When the reaction 1/2 S2(g) → S(surface) on clean Au(100) surface after uptake of 8.9 S atoms/nm² (1.34 nm² cell) is calculated with RPBE//r2SCAN+rVV10 (remark: r2SCAN+rVV10 missed its lab check; a rebuilt layer, which a real surface needn't reach), the average reaction energy from zero to this coverage is -0.59 eV and the coverage-averaged reaction energy, 5.9 nm⁻² → this coverage is -0.16 eV.
We ran rev-vdW-DF2//r2SCAN+rVV10 on the reaction HBr(g) → HBr(surface, split or whole) on initially bare monoclinic HfO₂ (-111) surface at a HBr coverage of 10.7 nm⁻² (1.31 nm² cell) (remark: not checked against measurements; a rebuilt layer, which a real surface needn't reach) and found that its coverage-averaged reaction energy, 6.9 nm⁻² → this coverage is -0.26 eV.
When the reaction HF(g) → HF(surface, split or whole) on reconstructed fluorinated h-La₂O₃(0001) with F, after adsorption of 6.7 HF per nm² (1.20 nm² cell) is calculated with rev-vdW-DF2//r2SCAN+rVV10 (remark: not checked against measurements; a rebuilt layer, which a real surface needn't reach), the average reaction energy from zero to this coverage is -1.52 eV and the coverage-averaged reaction energy, 5.0 nm⁻² → this coverage is -1.53 eV.
We ran HSE06//r2SCAN+rVV10 on the reaction O(surface) + H2S(g) → S(surface) + H2O(g) on initially bare α-Al2O3(1-102), after replacing 0.8 O per nm² by S (1.22 nm² cell) (remark: not checked against measurements) and found that its average reaction energy from zero to this coverage is 0.56 eV.
When the reaction H(surface) + 1/2 Br2(g) → Br(surface) + 1/2 H2(g) on Ge(100)-(2×1), with one H on each dimer atom, after replacing 0.8 H per nm² by Br (1.28 nm² cell) is calculated with RPBE//r2SCAN+rVV10 (remark: r2SCAN+rVV10 missed its lab check on metals), the average reaction energy from zero to this coverage is -1.21 eV.
When the reaction I(g) → I(surface) on clean Nb(110) surface after uptake of 13.0 I atoms/nm² (0.92 nm² cell) is calculated with rev-vdW-DF2//r2SCAN+rVV10 (remark: r2SCAN+rVV10 missed its lab check; a rebuilt layer, which a real surface needn't reach), the average reaction energy from zero to this coverage is -2.70 eV.
We ran HSE06//r2SCAN+rVV10 on the reaction H(g) → H(surface) on 22.4 H/nm² adsorbed on the initially bare 4H-SiC (11-20) surface (1.07 nm² cell) (remark: r2SCAN+rVV10 missed its lab check on metals; a rebuilt layer, which a real surface needn't reach) and found that its average reaction energy from zero to this coverage is -3.09 eV.
When the reaction NH2(surface) + HBr(g) → Br(surface) + NH3(g) on β-Si3N4(10-10) with 4.5 NH2 and 4.5 NH per nm², after replacing 4.5 NH2 per nm² by Br (1.32 nm² cell) is calculated with r2SCAN+rVV10 (remark: not checked against measurements), the average reaction energy from zero to this coverage is 0.00 eV and the coverage-averaged reaction energy, 3.0 nm⁻² → this coverage is 0.11 eV.